Computed values

r2SCAN molecular dynamics predicts that one impact of a neutral 25 eV Cl atom on F-terminated Si(100)-(2×1) (one F per dimer atom) (incident along the normal, aimed at a point 0.1 Å from the highest Si atom, on a line that passes 0.59 Å from F 1.5 Å above the top and 0.10 Å from Si at the top, slab at 0 K, at the moment of the greatest force on the projectile) (remark: one trajectory, not a mean) has a force on the incident particle of 24.9 eV/Å, a d(projectile–nearest F) of 1.35 angstrom, an instantaneous penetration depth of the projectile from the topmost host atom (negative above it) of -2.44 angstrom and a projectile's kinetic energy of 13.40 eV. r2SCAN molecular dynamics gives one impact of a neutral 35 eV Ar atom on bare Si0.5Ge0.5(100), with buckled dimers (p(2×2)) (incident along the normal, on a line that passes 0.80 Å from Ge at the top and 1.81 Å from Ge 1.5 Å below the top, slab at 0 K, at the moment of the greatest force on the projectile) (remark: one trajectory, not a mean) a force on the incident particle of 55.2 eV/Å, a d(projectile–nearest Ge) of 1.49 angstrom, an instantaneous penetration depth of the projectile from the topmost host atom (negative above it) of -1.07 angstrom and a projectile's kinetic energy of 15.66 eV. r2SCAN molecular dynamics predicts that one impact of a neutral 25 eV Ar atom on (0001) face of α-quartz SiO2 bearing 9.7 geminal Si–OH per nm², after 2.8 HCl per nm² were added (incident along the normal, aimed at a point 0.1 Å from the highest Si atom, on a line that passes 1.83 Å from H 1.2 Å above the top and 1.46 Å from H 0.7 Å above the top, slab at 0 K, at the moment of the greatest force on the projectile) (remark: one trajectory, not a mean) has a force on the incident particle of 20.0 eV/Å, a d(projectile–nearest Si) of 1.71 angstrom and an instantaneous penetration depth of the projectile from the topmost host atom (negative above it) of -0.40 angstrom. r2SCAN molecular dynamics predicts that one impact of a neutral 25 eV Ar atom on isolated h-BN monolayer (incident along the normal, aimed at a point 0.1 Å from the highest B atom, on a line that passes 0.10 Å from B at the top and 1.38 Å from N at the top, slab at 0 K, at the moment of the greatest force on the projectile) (remark: one trajectory, not a mean) has a force on the incident particle of 34.2 eV/Å, a d(projectile–nearest B) of 1.39 angstrom, an instantaneous penetration depth of the projectile from the topmost host atom (negative above it) of -1.16 angstrom and a projectile's kinetic energy of 6.84 eV.